Simulation summary

At the r2SCAN level, perovskite ScVO3 shows a net spin moment of 0.40 μB/atom. According to PBEsol, the (100) surface of Ir2CoNi in I-4m2 (3.6 Å film) has a net spin moment of 0.73 μB/atom. At the HSE06 level, the (110) surface of Rb2CoO3 in Cmce (thickness t = 7.8 Å) (remark: not the ground state) shows a net spin moment of 0.50 μB/atom. According to SOGGA, the (11-20) surface of Mo3MnGa2C2 in P3m1 (thickness t = 7.5 Å) has a net spin moment of 0.11 μB/atom. According to r2SCAN, the (110) surface of Ti2CrIr in Fm-3m (thickness t = 6.4 Å) has a net spin moment of 0.64 μB/atom. According to r2SCAN+rVV10, the (100) surface of Mn4RhCo3 in I4/mmm (4.0 Å film) has a net spin moment of 2.94 μB/atom. At the HSE06 level, Ag2CrO2 in P-3m1 shows a net spin moment of 0.58 μB/atom. At the HISS level, Fe7GaAl4 in P-3m1 shows a net spin moment of 1.50 μB/atom. At the LDA level, the (001) surface of Mn4GeS8 in F-43m (thickness t = 4.6 Å) shows a net spin moment of 1.16 μB/atom. According to r2SCAN, LiCeCu2P2 in P-3m1 has a net spin moment of 0.15 μB/atom. According to HLE17, RuPdPtO6 in P312 has a net spin moment of 0.22 μB/atom. According to HSE06, the (10-10) surface of ZrCrGe in P-62m (thickness t = 11.7 Å) has a net spin moment of 0.94 μB/atom. At the r2SCAN level, the (110) surface of MnAu2Ga in Fm-3m (thickness t = 4.5 Å) shows a net spin moment of 1.18 μB/atom. At the PBEsol level, the (110) surface of CsCl-type UAs (thickness t = 12.2 Å) shows a net spin moment of 1.34 μB/atom. At the BEEF-vdW level, the (101) surface of MoCo8 in I4/mmm (thickness t = 12.7 Å) (remark: doubtful) shows a net spin moment of 1.12 μB/atom. According to optB88-vdW, the (010) surface of VNbO4 in Cmm2 (thickness t = 10.0 Å) has a net spin moment of 0.29 μB/atom. According to BLYP, RbKMn2Cl6 in Cmmm has a net spin moment of 1.00 μB/atom. According to TM, a (10-11) film of Co2PtNi2 (about 9 Å thick (on the ordered crystal's own axes)) has a net spin moment of 1.08 μB/atom. At the PBEsol level, a (11-20) slab of YHfP2 (≈8-Å-thick layer with the outermost Y substituted by Er, indices in the ordered crystal's lattice basis) shows a net spin moment of 0.30 μB/atom. At the r2SCAN level, a (111) slab of Cs2MnBr6 (≈12-Å-thick layer with the outermost Cs substituted by K, indices in the ordered crystal's lattice basis) shows a net spin moment of 0.33 μB/atom. According to r2SCAN, the (100) surface of LaCoAs2 in P4/nmm (thickness t = 11.7 Å) (remark: doubtful: the cells may be in different spin or electronic states, so their differences needn't come from the stated change) has a net spin moment of 0.20 μB/atom. According to PBEsol, RhCo2NiAl4 in R-3m has a net spin moment of 0.15 μB/atom. At the HSE06 level, the (100) surface of RaMnSbF in P4/nmm (thickness t = 6.7 Å) (remark: not the ground state) shows a net spin moment of 1.08 μB/atom. At the HSE06 level, the (11-20) surface of V2CGe in R3m (thickness t = 7.4 Å) shows a net spin moment of 0.39 μB/atom. At the HSE06 level, MoInO4 in I41md shows a net spin moment of 0.17 μB/atom. At the BEEF-vdW level, V2MnSn3Si3 in C2 shows a net spin moment of 0.11 μB/atom. At the HSEsol level, GdZnAsO in P4/nmm shows a net spin moment of 1.75 μB/atom. At the SCAN+rVV10 level, MnRu2Al5 in I4/mmm shows a net spin moment of 0.23 μB/atom. At the PBEsol level, Cr2As in P4/nmm (remark: doubtful) shows a net spin moment of 0.21 μB/atom. At the r2SCAN level, the (100) surface of LiFeCl4 in I-4 (8.4 Å film) shows a net spin moment of 0.83 μB/atom. At the PBEsol level, the (10-10) surface of Mg2Er in P63/mmc (5.3 Å film) shows a net spin moment of 0.78 μB/atom. At the PBEsol+U level, the (100) surface of H2MnOCl2 in Pnma (8.9 Å film) shows a net spin moment of 0.83 μB/atom.